First-principles data

compound	system	experiment	method	calculated energy band gap [eV]
(10-10) wurtzite cadmium sulfide surface	t_film = 14.3 Å	bulk CdS (hexagonal, P63mc): band gap 2.42 eV	LDA	1.21